Computed values

## CrMoO4 (111) surface (#65)
r2SCAN results
surface energy: 1.42 J/m2

## Ti6PtSb (Pm-3), (111) surface
r2SCAN results
surface energy: 1.95 J/m2